DFT results

With BEEF-vdW, we obtain for TaNi4 (space group R-3m) an average DOS within approximately ±0.2 eV of the Fermi level of 1.568 states/eV per atom, a spin polarisation in the vicinity of the Fermi level of -53.52 % and a largest on-site spin moment of 0.629 μB.
Calculations on Ca<sub>2</sub>NiN<sub>2</sub> (space group C2/m) (-0.5% uniaxial strain along [010]) with r2SCAN meta-GGA yield an average DOS within approximately ±0.2 eV of the Fermi level of 0.250 states/eV per atom.
With BEEF-vdW, we obtain for ordered Hf<sub>0.5</sub>Ti<sub>0.5</sub>Se<sub>2</sub> (space group C2/m) an average DOS within approximately ±0.2 eV of the Fermi level of 0.173 states/eV per atom.
Calculations on CoNi<sub>2</sub>Si<sub>3</sub> (space group P4/mmm) with OFR2 yield an average DOS within approximately ±0.2 eV of the Fermi level of 0.421 states/eV per atom.
With GGA-PBEsol, we obtain for Nb<sub>2</sub>SiC (space group P6<sub>3</sub>/mmc) (-1% biaxial strain in the (0001) plane) an average DOS within approximately ±0.2 eV of the Fermi level of 0.371 states/eV per atom, an E<sub>strain</sub> of 2.483 meV atom⁻¹ and a mean in-plane stress σ<sub>∥</sub> (positive = tensile) of -2.895 GPa.
Calculations on W2VSe4Te2 (space group P3m1) (-3% biaxial strain in the (0001) plane) with rVV10 yield an average DOS within approximately ±0.2 eV of the Fermi level of 0.293 states/eV per atom, a spin polarisation in the vicinity of the Fermi level of -24.64 %, a largest on-site spin moment of 0.702 μB and a mean in-plane stress σ<sub>∥</sub> (positive = tensile) of -4.549 GPa.
Calculations on LaIrAs (space group I4<sub>1</sub>md) (-3% uniaxial strain along [100]) with LAK (remark: doubtful: the average over energy may be far from the value at the Fermi level itself, and can even change the other way) yield an average DOS within approximately ±0.2 eV of the Fermi level of 0.504 states/eV per atom.
With GGA-PBEsol, we obtain for MgInSnSb (space group P4mm) (+1.5% uniaxial strain along [001]) (remark: doubtful) an average DOS within approximately ±0.2 eV of the Fermi level of 0.418 states/eV per atom and a Fermi velocity averaged over the Fermi surface of 9.381 10⁵ m/s.
With MGGAC, we obtain for ReMoPAs3 (space group Cm) an average DOS within approximately ±0.2 eV of the Fermi level of 0.403 states/eV per atom.
Calculations on Hf<sub>3</sub>Pb (space group Cmcm) with r2SCAN meta-GGA yield an average DOS within approximately ±0.2 eV of the Fermi level of 0.727 states/eV per atom.
With r2SCAN meta-GGA, we obtain for AuZn5 (space group Amm2) an average DOS within approximately ±0.2 eV of the Fermi level of 0.167 states/eV per atom and an E − E(Cmmm) of -17.39 meV atom⁻¹.
Calculations on 1T-tantalum ditelluride (space group P-3m1) with r2SCAN+D3(BJ) yield an average DOS within approximately ±0.2 eV of the Fermi level of 0.573 states/eV per atom and a Fermi velocity averaged over the Fermi surface of 5.216 10⁵ m/s.
With BLYP, we obtain for Ni<sub>3</sub>Au<sub>2</sub>AgPb<sub>2</sub> (space group Amm2) (remark: doubtful: the average over energy may be far from the value at the Fermi level itself, and can even change the other way) an average DOS within approximately ±0.2 eV of the Fermi level of 0.585 states/eV per atom.
Calculations on WRuCo (space group P6<sub>3</sub>/mmc) with DFT-LDA yield an average DOS within approximately ±0.2 eV of the Fermi level of 0.570 states/eV per atom.
Calculations on MgLa<sub>3</sub>O (space group Pm-3m) (-1% uniaxial strain along [001]) with GGA-PBEsol yield an average DOS within approximately ±0.2 eV of the Fermi level of 0.765 states/eV per atom, an E<sub>strain</sub> of 0.757 meV atom⁻¹ and a stress along the uniaxial loading direction (positive for tension) of -0.924 GPa.
Calculations on Mo<sub>2</sub>CrMn (space group Fm-3m) with GGA-PBEsol yield an average DOS within approximately ±0.2 eV of the Fermi level of 1.007 states/eV per atom, a Fermi velocity averaged over the Fermi surface of 3.222 10⁵ m/s, a VRH shear modulus G of 106.5 GPa, an isotropic Young's modulus in the Voigt–Reuss–Hill (VRH) scheme of 283.9 GPa, an elastic constant C<sub>11</sub> of 449.8 GPa and an elastic constant C<sub>12</sub> of 199.7 GPa.